DFT results

Cs1 Ge2 Si2 Te4 Ti4 (space group C222) by DFT (r2SCAN) → enthalpy of formation -0.75 eV per atom
α-MoSi2 (space group I4/mmm) by r²SCAN's bands fitted to HSE06's (with spin-orbit coupling) → Eg used (HSE06+SOC, < 0 for band overlap) -0.96 eV
delafossite CuRhO2 (space group R-3m) by r²SCAN+U with the gap of HSE06, with independent particles → imaginary part of the film's refractive index at 248 nm 1.23, 248 nm refractive index (RI) of the film 2.71
Ca4Ta6O19 (space group I23) by hybrid DFT (HSE06) → computed Eg 4.35 eV